GeS<sub>2</sub> (amorphous), one Ne atom
functional: PBE0-D3(BJ) on r²SCAN+rVV10 geometries
remark: not checked against measurements; a learned potential made the glass; in some cells the top is approximate, as no saddle converged, or a lower site may be missing, or the barrier is only a lower bound for its path
migration barrier from the lowest-energy site to the highest saddle point on the most favorable path through the glass, median across 5 simulation cells: 0.34 eV